DFT results

Formula & Case & Method & Remark & Result \\
\hline
surface-bound F atom on the Si-terminated PtSi(011) slab & axes b < a < c, the most weakly bound atom of an adsorbed layer of 5.1 F atoms/nm² (4 per cell), with the others left on the surface, most stable site & rev-vdW-DF2 & - & height of F above the clean surface's top atoms 1.52 Å; distance from F to the nearest Si 1.61 Å; distance from F to the nearest other F of the layer 3.75 Å; Bader charge of F -0.82 e \\
atomic F on the stepped Ir(211) surface & the most weakly bound atom of an adsorbed layer of 5.5 F atoms/nm² (4 per cell), with the others left on the surface, most stable site & rev-vdW-DF2 & - & height of F above the clean surface's top atoms 1.91 Å; distance from F to the nearest Ir 1.90 Å; distance from F to the nearest other F of the layer 2.73 Å; Bader charge of F -0.46 e \\
Si-terminated IrSi(011) with subsurface interstitial F & axes b < a < c, the most weakly bound atom of an adsorbed layer of 5.1 F atoms/nm² (4 per cell), with the others left on the surface, most stable site up to 2.15 Å deep & rev-vdW-DF2 & a host atom moved far off its site & height of F above the clean surface's top atoms -1.92 Å; distance from F to the nearest Si 1.83 Å; distance from F to the nearest Ir 2.27 Å; distance from F to the nearest other F of the layer 4.49 Å; Bader charge of F -0.81 e \\